First-principles data

HfZr3C4 (Pm-3m); GGA-PBEsol; lattice constant a: 4.653 Å; density: 8.243 g/cm³; mean distance to the nearest neighbour: 2.327 Å; shortest distance from C to its first shell of neighbours: 2.327 Å; longest distance from C to its first shell of neighbours: 2.327 Å
GaIn4P5 (Imm2), -1.2% uniaxial strain along [001]; GGA-PBEsol; volume: 24.2 Å³ per atom
Bi2Tl (P6/mmm); GGA-PBE; volume: 32.6 Å³ per atom
MnCdB4H16 (Cmm2); GGA-PBEsol; net magnetic moment: 0.23 μB per atom
NbP (I4_1md), at 7.5 GPa; optB88-vdW; lowest optical phonon at the zone centre (negative if imaginary): 177.7 cm⁻¹
MnFe (P-6m2); MACE-MPA-0 (machine-learned potential); volume: 10.4 Å³ per atom
ZrAg2SrTe4 (Cmm2); SevenNet-l3i5 (machine-learned potential); shear modulus (Hill average): 10.29 GPa; Young's modulus (Hill average): 26.19 GPa; Poisson's ratio (Hill average): 0.272; longitudinal speed of sound in a polycrystal: 2.416 km/s; transverse speed of sound in a polycrystal: 1.352 km/s; elastic Debye temperature: 139.2 K
V3CN2 (C2/m); PET-OMat-S (machine-learned potential); bulk modulus: 294 GPa
CdHgSSe (Pmm2), +3.6% biaxial strain in the (001) plane, other dimensions held; GGA-PBE; calculated band gap: 0.00 eV
AlGa3O6 (R3), +0.75% uniaxial strain along [0001]; GGA-PBEsol (remark: without LO-TO splitting); highest zone-center phonon frequency: 682 cm⁻¹
Al2In2S3Se (Pm); HSE06@PBE; calculated smallest direct gap: 2.603 eV
Sn2GeSi (Cm); DFT-LDA (remark: doubtful: it includes the strain energy of another functional's geometry); formation energy: 0.12 eV per atom